DFT results

| Compound | Functional | Excess volume per area [Å] |
|---|---|---|
| asymmetric (-5 5 -6)/(-1 1 -4) grain boundary with 28° misorientation in θ-CuAl<sub>2</sub> | r²SCAN | 0.04 |